HSE06@PBE run on AlBN2 in Cm, (010) surface, 5.3 Å film finished: ionization potential = 5.91 eV
PBE run on Cu2CdSnO4 in P312, neutral O vacancy (4-fold site), 24-atom cell (remark: doubtful) finished: density of states within about 0.4 eV of the Fermi level = 0.140 states/eV per atom